First-principles data

ZrW$_2$MoSe$_5$S$_3$ (Pm) / DFT-LDA / electronic density of states near the Fermi level (within about 0.4 eV) 0.324 states/eV per atom
RhPt2 (I4/mmm) / r²SCAN+D3(BJ) / electronic density of states near the Fermi level (within about 0.4 eV) 1.523 states/eV per atom
Rh$_3$Bi$_2$S$_2$ (I2$_1$3), bromine substituting for sulfur, 1 in 8 / MS-PBEl / electronic density of states near the Fermi level (within about 0.4 eV) 0.492 states/eV per atom
Ba$_4$Ag$_2$Ga (R$\bar{3}$m), cadmium substituting for silver, 1 in 8 / HSE06 hybrid DFT / electronic density of states near the Fermi level (within about 0.4 eV) 0.657 states/eV per atom
V$_2$Mn$_3$CoSi$_2$ (R3m), platinum substituting for cobalt, 1 in 4 / HSE06 hybrid DFT / electronic density of states near the Fermi level (within about 0.4 eV) 0.392 states/eV per atom
RuSn2 (I4/mcm), Fe substituting for Ru, 25% Fe / r2SCAN meta-GGA / electronic density of states near the Fermi level (within about 0.4 eV) 0.511 states/eV per atom / spin polarization near the Fermi level -14.33 % / net μ$_{spin}$ per cell 2.732 μB / highest spin moment of any atom 2.733 μB
Si$_2$C (disilicon carbide) (Cm), boron substituting for carbon (site 1 of 4), 1 in 12 / r2SCAN meta-GGA / electronic density of states near the Fermi level (within about 0.4 eV) 0.086 states/eV per atom
CaFe$_4$Al$_8$ (I4/mmm), neutral vacant iron site, 26-atom cell / DFT (PBEsol) (remark: doubtful: it relaxed to a cell whose proportions differ from the given one's by over 8%) / electronic density of states near the Fermi level (within about 0.4 eV) 0.624 states/eV per atom / spin polarization near the Fermi level -22.84 % / net μ$_{spin}$ per cell 8.381 μB / highest spin moment of any atom 1.631 μB
Zr$_3$N$_2$ (R$\bar{3}$c), lead substituting for zirconium, 8.33% Pb / r2SCAN meta-GGA / electronic density of states near the Fermi level (within about 0.4 eV) 0.453 states/eV per atom
UPtAl (P$\bar{6}$2m), neutral vacant platinum site (next to 6 Al and 3 U), 27-atom cell / HISS / electronic density of states near the Fermi level (within about 0.4 eV) 0.437 states/eV per atom / spin polarization near the Fermi level 10.95 % / net μ$_{spin}$ per cell 20.27 μB / highest spin moment of any atom 2.009 μB
Ba2CaMgN8 (C2) / OFR2 / electronic density of states near the Fermi level (within about 0.4 eV) 0.515 states/eV per atom
ZrTiGe (P-62m) / OFR2 / electronic density of states near the Fermi level (within about 0.4 eV) 0.747 states/eV per atom
Ca2MgCu4 (I4/mcm), Sc substituting for Mg, 1 in 4 / DFT (PBEsol) / electronic density of states near the Fermi level (within about 0.4 eV) 0.530 states/eV per atom
Ta2CrMn3 (R-3m), Zn substituting for Mn, 8.33% Zn / DFT (PBEsol) / electronic density of states near the Fermi level (within about 0.4 eV) 1.188 states/eV per atom / spin polarization near the Fermi level 6.30 % / net μ$_{spin}$ per cell 5.36 μB / highest spin moment of any atom 0.655 μB
Heusler FeCo$_2$Ge, magnesium substituting for cobalt, 1 in 16 / r2SCAN meta-GGA / electronic density of states near the Fermi level (within about 0.4 eV) 0.315 states/eV per atom / net μ$_{spin}$ per cell 46.99 μB / highest spin moment of any atom 3.175 μB
MgRu$_2$B$_2$ (P4/mbm) / DFT (PBEsol) / electronic density of states near the Fermi level (within about 0.4 eV) 0.390 states/eV per atom